First-principles data

According to HSE, GaAl2AsS3 (Cm, #8) has a theoretical bandgap of 2.09 eV. According to r2SCAN+rVV10, Hg3ZrSe2Cl6 (P21/c, #14) has a theoretical bandgap of 3.07 eV.